At the DFT-r2SCAN level, Li3Sc3Ni2Pb3 (space group P3m1) shows a ratio of the DOS at EF to the average DOS on the emptier side of 0.17 and an emptier-side mean DOS ⟨N(E)⟩ of 0.49 per eV per atom.